Calculated properties

the reaction Al(CH3CH(CH2)CH3)* + H* → Al* + CH3CH(CH3)CH3* on Al/Cu-terminated θ-CuAl2(101) was studied in r²SCAN+rVV10//rev-vdW-DF2 (remark: this method puts whole depositions too far uphill), where its reaction energy at infinite separation of the adsorbed species equals 0.00 eV. Within r²SCAN, a Ga atom (bonded to 4 O; 2.74 Å from the defect) at an O vacancy (charge +2; the missing O was bonded to 2 Ga; nearest metals Ga at 1.6 Å, Ga at 2.7 Å, Zn at 2.8 Å, Ga at 3.1 Å and In at 3.5 Å) in a-InGaZnO (In:Ga:Zn = 1:3:2) (remark: not checked against measurements; a learned potential made the glass; includes a lasting rearrangement of the glass; without the cell's charged background, about 0.2 eV higher per unit of positive charge; with the core hole its sign may differ) is found to have an initial-state gallium 1s core-electron binding energy minus its mean value in the film without defects of 0.18 eV and an initial-state Ga 1s core-level binding energy shift relative to the same atom in the defect-free structure of 0.24 eV. Within r²SCAN+rVV10, wz-Al$_{0.75}$Sc$_{0.25}$N:Ca,Hf with 8.33% Ca and 8.33% Hf as percentages of all cation sites (zero stress, single Al$_{28}$Sc$_{12}$Hf$_4$Ca$_4$N$_{48}$ SQS, lowest-energy unconstrained switching path found, 48 f.u. reversed) is found to have a cell volume per cation at the saddle point of 24.34 Å³, a ratio of lattice constants c/a at the transition state of 1.480 and a calculated band gap E$_g$ (at the transition state) of 2.58 eV. Within PBEsol, diffusion of the interstitial O along the Σ5 (310)[001] symmetric tilt grain boundary in fluorite CoSi2 (remark: not checked against measurements) is found to have an energy of the defect at the boundary minus that of the same defect in bulk CoSi$_2$ of -1.54 eV. hydrogen at an interstitial site near the junction of orthorhombic-phase Hf$_{0.5}$Zr$_{0.5}$O$_2$(100) and amorphous Al$_2$O$_3$ (0.2 Å inside o-Hf$_{0.5}$Zr$_{0.5}$O$_2$ from interface #2, 1 O neighbours at charge +1, 1 Al neighbours at charge -1) was studied in r²SCAN (remark: one site in one model; the H stays a proton, with its electrons on the stack's own atoms; its depth differs with its charge; the same calculation in HSE06 missed its lab check), where its U_eff = E(q+1) + E(q−1) − 2E(q) at q = 0 equals -2.54 eV. An O atom (bonded to 1 In, 2 Ga and 1 Zn; 3.74 Å from the defect) at an O vacancy (charge +2; the missing O was bonded to 3 Ga; nearest metals Ga at 1.6 Å, Ga at 2.1 Å, Ga at 2.7 Å, Ga at 2.7 Å and In at 3.2 Å) in amorphous InGaZnO4 (cooled at 3 K/ps) was studied in LAK on r²SCAN geometries (remark: such values missed their lab check; a learned potential made the glass; includes a lasting rearrangement of the glass), where its C_Q(¹⁷O) equals -2.93 MHz. The Mg$_{Al}$–H$_{i}$ complex in α-alumina [R$\bar{3}$c, #167] (spin state with total moment 1 μB for defect charge +1 and 0 μB for defect charge 0, metastable form of the defect at charge +1) was studied in HSE06 (remark: one charge is never the lowest (negative U); from an extrapolated curve; such barriers missed their lab check, and real ones can be far lower), where its classical barrier for hole capture at charge state 0 (configuration-coordinate diagram) equals 0.20 eV and its Marcus barrier for valence-band hole capture by the 0 charge state equals 0.22 eV. an O vacancy near the amorphous SiO$_2$/β-Ga$_2$O$_3$(010) interface (5.8 Å deep in the a-SiO$_2$ layer measured from interface 1, bonded to 2 Si) was studied in HISS (remark: one site in one model; a metastable level in HSE06; includes a wider rearrangement of the stack; not converged with the cell's size; the same calculation in HSE06 missed its lab check), where its Fermi-level position of the +2/+1 charge-state crossover above the β-Ga$_2$O$_3$ VBM equals 3.65 eV. Within HISS + one-dimensional multiphonon theory with HSE06 coupling, v$_{Al}$ in cubic aluminum arsenide (N↑ − N↓ equivalent to 2 μB at q = -1 and 1 μB at q = -2) (remark: the spin is unsure; from an extrapolated curve; such values missed their lab check badly, and real capture can be far faster) is found to have a σ$_n$ (direct multiphonon, 300 K, q = -1) of 2.3e-22 cm². Within r²SCAN+rVV10, Cu(111) slab, initially bare, with Br surface coverage of 18.2 atoms per square nanometre (surface area of 0.66 nm² per cell) (remark: a lower structure may exist; a rebuilt layer, which a real surface needn't reach) is found to have a mean QTAIM (Bader) atomic charge of surface Cu in the modified surface, 2 added Br attached of 0.31 e and a mean bond distance from surface Cu carrying 2 added Br to its back-bonded Cu neighbours, intact bonds, after modification of 2.546 Å. thermal ALD of NiAl on Al-terminated NiAl(100) from NiCl2, then AlH(CH3)2 (doses: 10 Pa for 2 s then 100 Pa for 10 s, with 5 s purges) was studied in a mean-field microkinetic model on rev-vdW-DF2 (worse than guessing on published processes) (remark: this model missed its lab check; growth may be false or begin too cold, as the functionals may put it too far downhill; growth from the precursor alone may be false; saturation is unsure, as dense layers rebuild the surface; by-products leave only because the model's crowding weakens their binding; the cycles deposit an excess of the co-reactant's metal, off the film's composition, with solid C favoured; the amount may depend on the film's assumed reach; the co-reactant alone keeps depositing its own metal), where its net Al loading per cycle at T = 300 °C equals 560000 atoms/nm² and its net Ni loading per cycle at T = 300 °C equals 27 atoms/nm². An O atom (bonded to 1 In and 2 Ga at 1.88 to 2.10 Å) in amorphous In-Ga-O with In:Ga = 1:5 (pristine, quenched model 3) was studied in r²SCAN with semicore states (remark: such values missed their lab check; a learned potential made the glass), where its C_Q(¹⁷O) equals 6.76 MHz. Within RPBE//rev-vdW-DF2, SiCl$_3$OC(CH$_3$)(CHC(CH$_3$)(O))(ads) → acac(ads) + SiCl$_3$(ads) on NiSi(010) with Ni/Si termination (axes b < a < c) (acac: acetylacetonate) (remark: not checked against measurements; a lower, chelated state may have been missed; may include a sideways shift of the top layer, which this method favours) is found to have a reaction energy at infinite separation of the adsorbed species of -1.07 eV. Within transition-state theory on r²SCAN+rVV10, the reaction La-O + H2 → La-H + H-O of one molecule with one La-O bond in a-La$_2$O$_3$ (one 2.39 Å bond screened for low saddle-point and product energies, nearest neighbours 6 O for the attacked La and 3 La for the leaving O, whose remaining bonds lie 105° and 106° from this one) (remark: not checked against measurements; a learned potential made the glass; may be several orders of magnitude too high; the search is unsure in glasses with a metal; the attacked bond doesn't fully break; no tunnelling or back reaction) is found to have a log10 of the reaction rate constant k in s⁻¹ at 25 °C, starting from the molecular precursor state beside the bond of 11.4 and a decadic logarithm of the rate in s⁻¹, normalised per bond, with the dissolved molecules in equilibrium with 1 bar of gas at 25 °C of 2.5. Within r²SCAN+rVV10, Hf-doped wurtzite AlN with Hf on 6.25% of cation sites and charge-compensating vacancies on 2.08% of cation sites ((0001) film biaxially strained by -2%, one Al$_{44}$Hf$_3$N$_{48}$ SQS, P reversal in 48 f.u., lowest path found, path unconstrained) (remark: not checked against measurements) is found to have a polarization reversal barrier of 83.3 meV per formula unit. P$_{Se}$ in MgZn$_7$Se$_8$ [F$\bar{4}$3m, #216] (ordered-alloy host, Wyckoff position 16e, coordinated by 3 Zn and 1 Mg (mean bond length 2.47 Å)) was studied in r²SCAN, where its Bader charge of the P atom in charge state -1 equals -1.21 e.